Simulation summary

1. P solute at the (10-11)[1-210] STGB in hcp Ru, 1.52 solute atoms per nm²: PBEsol (remark: the same calculation in r2SCAN missed its lab check) ΔE_seg of the lowest-energy segregation site vs. the most stable bulk Ru site (negative = favourable) -1.13 eV